DFT results

Compound, System, Method, Sn 5s contribution to the orbital from which the electron is removed in vertical ionisation [%], Sn 5p contribution to the orbital from which the electron is removed in vertical ionisation [%], Cl 3p contribution to the orbital from which the electron is removed in vertical ionisation [%], P 3p contribution to the orbital from which the electron is removed in vertical ionisation [%], √⟨r²⟩ of the orbital emptied upon vertical ionization [angstrom]
gaseous SnCl2(PMe3), name: dichloro(trimethylphosphine)tin, ωB97M-V//ωB97X-D3(BJ), 26, 26, 26, 12, 2.2